Calculated properties

NbP (P63/mmc), O substituting for P, 12.5% O; DFT (PBE); density of states within about 0.4 eV of the Fermi level: 0.426 states/eV per atom
monoclinic NiCuAl2 (Cm, #8), iron replacing copper, 25% Fe; PW91; density of states within about 0.4 eV of the Fermi level: 0.350 states/eV per atom; spin polarisation near the Fermi level: -13.34 %; net spin moment of the cell: 0.989 μB; largest spin moment on one atom: 1.181 μB
tetragonal PbCdS2 (P4/mmm, #123); DFT-LDA; density of states within about 0.4 eV of the Fermi level: 0.147 states/eV per atom
tetragonal Ti2CN (I41/amd, #141), boron replacing carbon, 12.5% B; DFT-LDA; density of states within about 0.4 eV of the Fermi level: 0.304 states/eV per atom
orthorhombic Ba3Al2Si2 (Immm, #71); r2SCAN meta-GGA; density of states within about 0.4 eV of the Fermi level: 0.435 states/eV per atom
monoclinic Hf2S2SeTe (Pm, #6), tantalum replacing hafnium (next to 5 S and 1 Se), 1 in 8; DFT (PBE); density of states within about 0.4 eV of the Fermi level: 0.444 states/eV per atom
tetragonal Ti2TaNi2Al11 (P4mm, #99), neutral nickel vacancy (next to 12 Al), 32-atom cell; DFT (PBE); density of states within about 0.4 eV of the Fermi level: 0.437 states/eV per atom
Pt2SSe3 (P2/m); DFT-LDA; density of states within about 0.4 eV of the Fermi level: 0.189 states/eV per atom